Ti4AlC2O (Amm2) was studied in vdW-DF-C09, where its density of states within about 0.4 eV of the Fermi energy equals 0.364 states/eV per atom.

Within DFT-r2SCAN, AlSi2O6 (C222) is found to have an a of 5.073 Å, a unit cell dimension b of 9.132 Å and a cell parameter along the c axis of 5.779 Å.

Within r²SCAN+SOC, orthorhombic La-Zn-Sn compound La3Zn2Sn2 (Immm, #71) is found to have a density of states within about 0.2 eV of the Fermi energy of 0.715 states/eV per atom.

BaNi2Ge (R-3m) was studied in r²SCAN+rVV10, where its density of states within about 0.2 eV of the Fermi energy equals 0.714 states/eV per atom and its average band velocity magnitude at E_F equals 4.128 10⁵ m/s.

A substitutional Te impurity at the I site (next to 1 Ca and 2 Sr) in monoclinic strontium calcium iodide (SrCaI4) (P2/m, #10) (on 1 of 16 sublattice sites) was studied in PBEsol+D3, where its computed maximum bandgap in the neighbourhood of the Fermi energy equals 2.749 eV and its computed electronic gap between occupied and empty levels equals 0.230 eV.

monoclinic Fe-Pd-Ag compound Fe2Pd8Ag (C2/m, #12) was studied in DFT-HSE06, where its computed energy gap equals 0.00 eV.

Within DFT-r2SCAN, a neutral Cu antisite on the In site in orthorhombic copper indium aluminum oxide (Cu2InAlO4) (Pmma, #51) (simulation box of 32 atoms) is found to have a computed maximum bandgap in the neighbourhood of the Fermi energy of 0.501 eV and a computed electronic gap between occupied and empty levels of 0.000 eV.

Within r²SCAN+D3(BJ)-ATM, a neutral vacant Ga site in tetragonal Mg-In-Ga compound Mg5In4Ga (P4/mmm, #123) (40-atom simulation cell, with respect to the elemental phases) (remark: doubtful: it includes the strain energy of another functional's geometry) is found to have a defect formation enthalpy ΔH_f of 0.76 eV.

A substitutional Ge impurity at the In site in tetragonal magnesium indium tin arsenide (MgIn2SnAs4) (I-42m, #121) (on 1 of 10 sublattice sites) was studied in DFT-HSE06, where its computed maximum bandgap in the neighbourhood of the Fermi energy equals 0.698 eV and its computed electronic gap between occupied and empty levels equals 0.000 eV.

A (101)-oriented surface of tetragonal cesium cobalt sulfide (CsCo2S2) (I4/mmm, #139) (d_slab = 7.1 Å) was studied in DFT-PBEsol, where its surface energy equals 0.54 J m-2.

Within OFR2, a substitutional Ge impurity at the Al site (next to 4 Al, 2 Ir and 6 Pt) in orthorhombic Ir-Pt-Al compound IrPt2Al3 (Fmmm, #69) (on 1 of 12 sublattice sites) is found to have a density of states within about 0.4 eV of the Fermi energy of 0.253 states/eV per atom.

A neutral F interstitial in SnZnGe2O6 (R3) (40-atom cell, from the pure elements) was studied in DFT-r2SCAN, where its defect formation enthalpy ΔH_f equals -1.80 eV.

An isolated sheet of monoclinic MnGeCl4 (C2/m, #12) (thickness of 2 layers) was studied in r²SCAN+rVV10, where its highest spin magnetic moment among all atomic sites equals 4.565 μ_B.

Within DFT-r2SCAN, a neutral Nb vacancy (next to 4 C and 1 N) in TiNbCN (P-6m2) (36-atom cell, from the pure elements) is found to have a defect formation enthalpy ΔH_f of 4.26 eV.

Within rev-vdW-DF2, an isolated sheet of orthorhombic tantalum palladium telluride (TaPdTe5) (Cmcm, #63) (1-layer-thick film) is found to have an enthalpy of formation of -0.22 eV per atom.

Within r²SCAN+D3(BJ)-ATM, a neutral vacant Mo site in orthorhombic Mo-Pd compound MoPd5 (Cmmm, #65) (simulation box of 36 atoms) is found to have a density of states within about 0.4 eV of the Fermi energy of 0.915 states/eV per atom.